{"compound": "low-density non-crystalline InGaZnO4 (mass density 5.24 g/cm³)", "system": "In atom (bonded to 5 O at 2.09 to 2.35 Å), defect-free, quenched sample 7", "method": "HSE06 on r²SCAN geometries", "remark": "such values missed their lab check, which had only other elements; a learned potential made the glass; the sign means little, as η is near 1", "¹¹⁵In nuclear quadrupole coupling constant (C_Q) [MHz]": -241}